{"compound": "initially clean Al(100) surface with F at a coverage of 12.6 × 10¹⁴ cm⁻²", "system": "recoil ejection of AlF from the surface, kick along the outward normal to the group AlF as a whole with ligands that it shared with its neighbours, which has 5 Al-F, 2 Al-Al and 1 F-Al bonds to the surface and whose Al lies 1.16 Å below the highest atom, 1.27 nm² cell at 0 K, one trajectory after a recoil of 13.35 eV", "method": "r2SCAN molecular dynamics", "pull-back force on AlF at 7.27 fs [eV/Å]": 8.26, "pull-back force on AlF at 15.98 fs [eV/Å]": 4.66, "pull-back force on AlF at 24.77 fs [eV/Å]": 2.22, "pull-back force on AlF at 36.08 fs [eV/Å]": 1.33, "pull-back force on AlF at 47.72 fs [eV/Å]": 0.81, "pull-back force on AlF at 59.19 fs [eV/Å]": 1.05}